With r2SCAN+rVV10, we obtain for an α-PbO2-type TiO2 supercell (16 formula units) containing 2 Dy on the Ti sublattice and 1 oxygen vacancy (lowest-energy configuration found, zero stress, space group P1) (remark: not checked against measurements; the α-PbO2-type cell is partly reconstructed; the α-PbO2-type cell's phonons weren't tested) an average Ti–ligand bond length of 1.924 Å, an ECN of Ti of 5.2, an average Dy–ligand bond length of 2.310 Å and an ECN of Dy of 6.5.
With r2SCAN+rVV10, we obtain for a superlattice built from repeated rutile TiO2/HfO2 (001) bilayers (7 and 1 cation planes in turn, stress-free, space group Pmna) (remark: not checked against measurements) an average Ti–ligand bond length of 1.953 Å, a shortest bond distance involving titanium of 1.880 Å, an ECN of Ti of 5.9, a maximum deviation of titanium from its ideal crystallographic position of 0.14 Å, an average Hf–ligand bond length of 2.062 Å and a shortest bond distance involving hafnium of 2.054 Å.